* CBrN in R3m: LDA lowest optical-branch frequency at the BZ center (negative for an imaginary mode) 143.4 cm⁻¹
* CCsNS in Pbcm, #57: r2SCAN calculated direct gap E_g,dir 4.544 eV